{"formula": "InGaZnO4 (amorphous)", "case": "In atom (neighbours O at 2.07, 2.16, 2.21 and 2.21 Å; nearest metal In at 3.08 Å; 1.99 Å from the defect) with the most spin in its sphere at an O vacancy (charge +1; the missing O was bonded to 3 In and 1 Ga; nearest metals In at 2.0 Å, In at 2.1 Å, In at 2.4 Å, Ga at 2.4 Å and Ga at 2.9 Å)", "xc": "r2SCAN", "remark": "a learned potential made the glass; this form is never the stable one in HSE06", "s-projected atomic spin population (PAW sphere) [electrons]": 0.139, "p-orbital spin population in the atom's PAW sphere [electrons]": 0.092, "d-projected spin population within the atomic PAW sphere [electrons]": 0.005}
{"formula": "Ge–N bond cleavage in Ge(OH)3-NH2 (a cluster model of an oxidized germanium nitride surface) by OH⁻ in aqueous solution", "case": "3 further explicit waters, etchant at 1 mol/L, associative path", "xc": "PBE0-D3(BJ)/SMD//B3LYP-D4", "remark": "this method missed its lab check", "Gibbs free energy of association of the separated reactants into the reactant complex at 25 °C [kJ mol⁻¹]": -3.9, "ΔG at 25 °C from the separated reactants to the first transition state (Ge–O bond formation with hydrogen transfer) [kJ mol⁻¹]": 26.9, "Gibbs free energy of the first intermediate (adduct) relative to the separated reactants at 25 °C [kJ mol⁻¹]": -1.6, "TS2 free energy referenced to the free reactants (H-transfer step, T = 25 °C) [kJ mol⁻¹]": 12.0, "ΔG(IM2) relative to isolated reactants (adduct, T = 25 °C) [kJ mol⁻¹]": 0.5, "G(TS3, H transfer) − G(isolated reactants) at 25 °C [kJ mol⁻¹]": -0.8}
{"formula": "SiH4(ads) on Si-precovered Mo(110) with an Si areal density of 10.7 × 10^14 cm⁻²", "case": "1.12 nm² cell", "xc": "rev-vdW-DF2", "q_Bader(ads) [e]": -0.03, "adsorption-induced work function change [eV]": -0.03, "highest unscaled harmonic adsorbate frequency ω_max [cm⁻¹]": 2173}
{"formula": "elemental ruthenium", "sg": "P6_3/mmc", "case": "P_i defect", "xc": "PBEsol", "remark": "not checked against measurements", "defect formation energy relative to the lowest-energy P site [eV]": 3.26}